Within r2SCAN+rVV10, one Ni atom on a free-standing trigonal-prismatic (1H) WSe2 monolayer with two adjacent Se top-bottom pairs missing (in the ground-state configuration) is found to have a vertical distance from the sheet midplane of 1.12 angstrom, a net atomic charge of Ni from Bader analysis of -0.22 e, a Hirshfeld-partitioned spin magnetization on Ni of 0.00 Bohr magnetons, a total spin moment of the cell of 0 Bohr magnetons, a minimum Ni–Se separation of 2.32 angstrom and a minimum Ni–W separation of 2.35 angstrom. single cesium adatom on suspended monolayer TiS2 (1T polytype) without defects (as adsorbed) was studied in r2SCAN+rVV10 (remark: this method missed its lab check), where its vertical distance from the sheet midplane equals 4.12 angstrom. Within r2SCAN+rVV10, single Ti atom on suspended 1H-MoS2 monolayer with a nearest opposite-face pair of S vacancies at 6% biaxial tension (as adsorbed) (remark: this method missed its lab check) is found to have a vertical distance from the sheet midplane of 1.58 angstrom. single potassium atom on free-standing graphene with a divacancy whose 4 rim carbons each carry one H (as adsorbed) was studied in r2SCAN+rVV10 (remark: this method missed its lab check), where its vertical distance from the sheet midplane equals 2.54 angstrom. Within r2SCAN+rVV10, Bi adatom on suspended graphene with a 5-7 tilt grain boundary (misorientation angle 21.8°) (at the saddle point for penetration through the sheet) is found to have a vertical distance from the sheet midplane of 0.04 angstrom, a net atomic charge of Bi from Bader analysis of 1.41 e, a Hirshfeld-partitioned spin magnetization on Bi of 0.29 Bohr magnetons, a total spin moment of the cell of 0.98 Bohr magnetons, a minimum Bi–C separation of 2.06 angstrom and a distortion energy of the sheet of 12.81 eV. Within r2SCAN+rVV10, Mn single atom on pristine GaS monolayer, free-standing (at the saddle point for penetration through the sheet) is found to have a vertical distance from the sheet midplane of 0.98 angstrom, a net atomic charge of Mn from Bader analysis of 0.60 e, a Hirshfeld-partitioned spin magnetization on Mn of 3.12 Bohr magnetons, a total spin moment of the cell of 3 Bohr magnetons, a minimum Mn–Ga separation of 2.27 angstrom and a minimum Mn–S separation of 2.40 angstrom. Within r2SCAN+rVV10, one yttrium atom on free-standing monolayer 1H-WS2 with a vacancy of one tungsten and all its six sulfur neighbours (as adsorbed) (remark: this method missed its lab check) is found to have a vertical distance from the sheet midplane of 1.08 angstrom. isolated Pt atom on free-standing monolayer 1H-MoS2 containing a tilt grain boundary of misorientation angle 21.8° made of 5- and 7-membered rings with S-S homoelemental bonds (at the saddle point for penetration through the sheet) was studied in r2SCAN+rVV10, where its vertical distance from the sheet midplane equals 0.66 angstrom, its net atomic charge of Pt from Bader analysis equals -0.12 e, its Hirshfeld-partitioned spin magnetization on Pt equals 0.16 Bohr magnetons, its total spin moment of the cell equals 0 Bohr magnetons, its minimum Pt–S separation equals 2.24 angstrom and its minimum Pt–Mo separation equals 2.65 angstrom. Within r2SCAN+rVV10, one Cu atom on free-standing nanoporous graphene with a H-terminated one-ring pore (6 C atoms removed, 6 rim atoms each bonded to one H) (at the saddle point for penetration through the sheet) (remark: the top is a crossing of two electronic states) is found to have a vertical distance from the sheet midplane of 0.13 angstrom, a net atomic charge of Cu from Bader analysis of 0.51 e, a minimum Cu–H separation of 1.82 angstrom, a minimum Cu–C separation of 1.98 angstrom and a distortion energy of the sheet of 1.85 eV. Within rev-vdW-DF2, one Zr atom on free-standing pristine monolayer 1H-TaS2 (where it lands) (remark: the same calculation in r2SCAN+rVV10 missed its lab check) is found to have a vertical distance from the sheet midplane of 2.48 angstrom. Within r2SCAN+rVV10, one Xe atom on free-standing monolayer h-BN with a four-atom hole (one N and its three neighbours) whose 6 rim atoms are replaced by O (at the transition state for permeation) is found to have a distance d from the membrane midplane of 0.10 angstrom, a lateral distance from the defect center of 0.06 angstrom, a net atomic charge of Xe from Bader analysis of 0.06 e, a distance d(Xe–O) from the guest Xe to the sheet's closest O of 2.79 angstrom, a pore expansion (mean in-plane displacement of the nearest atoms away from the guest) of 0.15 angstrom and a greatest distance by which a membrane atom is displaced of 0.94 angstrom. Within r2SCAN+rVV10, single rhenium adatom on suspended monolayer PtS2 (1T polytype) without defects (in the ground-state configuration) is found to have a vertical distance from the sheet midplane of 0.53 angstrom, a net atomic charge of Re from Bader analysis of 1.22 e, a Hirshfeld-partitioned spin magnetization on Re of 0.47 Bohr magnetons, a total spin moment of the cell of 1 Bohr magnetons, a minimum Re–S separation of 2.21 angstrom and a minimum Re–Pt separation of 2.54 angstrom. Within r2SCAN+rVV10, one Ru atom on a free-standing trigonal-prismatic (1H) WS2 monolayer with two adjacent S top-bottom pairs missing (as adsorbed) (remark: this method missed its lab check) is found to have a vertical distance from the sheet midplane of 1.94 angstrom. Within r2SCAN+rVV10, one He atom on free-standing monolayer 1H-WSe2 with two Se vacancies, one in each face and as close as they can be (physisorbed) is found to have a distance d from the membrane midplane of 3.99 angstrom, a lateral distance from the defect center of 0.04 angstrom, a net atomic charge of He from Bader analysis of -0.01 e, a distance d(He–W) from the guest He to the sheet's closest W of 4.30 angstrom, a distance d(He–Se) from the guest He to the sheet's closest Se of 3.91 angstrom and a greatest distance by which a membrane atom is displaced of 0.00 angstrom. Within r2SCAN+rVV10, Pd single atom on pristine GaS monolayer, free-standing (as adsorbed) (remark: this method missed its lab check) is found to have a vertical distance from the sheet midplane of 3.49 angstrom. Within r2SCAN+rVV10, one Mn atom on suspended single-layer 1T-PtS2 with a closest-spaced pair of V_S, one per face (as adsorbed) (remark: this method missed its lab check) is found to have a vertical distance from the sheet midplane of 1.41 angstrom. Within r2SCAN+rVV10, single lithium atom on free-standing graphene with a divacancy whose 4 rim carbons each carry one H (as adsorbed) (remark: this method missed its lab check) is found to have a vertical distance from the sheet midplane of 1.66 angstrom. Within r2SCAN+rVV10, free-standing h-BN monolayer with one B vacancy and one Mn adatom, at 2% biaxial tensile strain (at the saddle point for penetration through the sheet) is found to have a vertical distance from the sheet midplane of 0.00 angstrom, a net atomic charge of Mn from Bader analysis of 1.51 e, a Hirshfeld-partitioned spin magnetization on Mn of 3.55 Bohr magnetons, a total spin moment of the cell of 4 Bohr magnetons, a minimum Mn–N separation of 1.79 angstrom and a distortion energy of the sheet of 0.74 eV. one Cs atom on free-standing graphene with a four-atom hole (one C and its three neighbours) whose 6 rim atoms each carry one H (at the transition state for passing through) was studied in r2SCAN+rVV10, where its vertical distance from the sheet midplane equals 0.48 angstrom, its net atomic charge of Cs from Bader analysis equals 0.81 e, its Hirshfeld-partitioned spin magnetization on Cs equals 0.03 Bohr magnetons, its total spin moment of the cell equals 1 Bohr magnetons, its minimum Cs–H separation equals 2.45 angstrom and its minimum Cs–C separation equals 2.83 angstrom. Within r2SCAN+rVV10, a single Na atom adsorbed on a free-standing 1H-MoS2 monolayer containing one substitutional Nb at one Mo site (at the saddle point for penetration through the sheet) is found to have a vertical distance from the sheet midplane of 0.00 angstrom, a net atomic charge of Na from Bader analysis of 0.73 e, a Hirshfeld-partitioned spin magnetization on Na of 0.00 Bohr magnetons, a total spin moment of the cell of 0 Bohr magnetons, a minimum Na–Nb separation of 2.20 angstrom and a minimum Na–Mo separation of 2.25 angstrom. Within r2SCAN+rVV10, single iridium adatom on suspended monolayer HfSe2 (1T polytype) without defects (at the saddle point for penetration through the sheet) is found to have a vertical distance from the sheet midplane of 0.00 angstrom, a net atomic charge of Ir from Bader analysis of -0.65 e, a Hirshfeld-partitioned spin magnetization on Ir of 0.38 Bohr magnetons, a total spin moment of the cell of 1 Bohr magnetons, a minimum Ir–Se separation of 2.33 angstrom and a minimum Ir–Hf separation of 2.48 angstrom. an isolated Ti atom on suspended single-layer h-BN containing a hexavacancy (one hexagonal ring removed) (as adsorbed) was studied in r2SCAN+rVV10 (remark: this method missed its lab check), where its vertical distance from the sheet midplane equals 0.00 angstrom. single Ir atom on freestanding pristine monolayer 1H-MoS2 (as adsorbed) was studied in r2SCAN+rVV10 (remark: this method missed its lab check), where its vertical distance from the sheet midplane equals 2.65 angstrom. Within r2SCAN+rVV10, one Fe atom on free-standing pristine monolayer 1T-HfSe2 (where it lands) (remark: this method missed its lab check) is found to have a vertical distance from the sheet midplane of 1.97 angstrom.